transition state of the gas-phase ligand exchange NbH3Cp2 + AlH3 → NbH4Cp + AlH2Cp, step 1 of the 2-step path with 2S+1 = 1 by ωB97X-D3(BJ) -> distance between the Al and C atoms that become bonded in the reaction 2.19 Å, MBO(Al–C) for the bond formed during the reaction 0.47
gas-phase TS for protolytic formation of Al(C₂H₅)₂(CH₃S) from Al(C₂H₅)₃ and CH₃SH with release of C₂H₆, singlet-state reaction by ωB97X-D3(BJ) -> r_Al–C (breaking bond) 2.10 Å, breaking-bond Al-C MBO 0.71, r_H–S (breaking bond) 1.56 Å, breaking-bond H-S MBO 0.57, length of the forming Al–S bond 2.39 Å, MBO of the forming Al–S bond 0.59
gas-phase TS for protolytic formation of AlH(CH₃O)₂ from AlH(CH₃O)(CH₃) and CH₃OH with release of CH₄, singlet-state reaction by ωB97X-D3(BJ) -> r_Al–C (breaking bond) 2.12 Å, breaking-bond Al-C MBO 0.67, r_H–O (breaking bond) 1.20 Å, breaking-bond H-O MBO 0.45, length of the forming Al–O bond 1.85 Å, MBO of the forming Al–O bond 0.66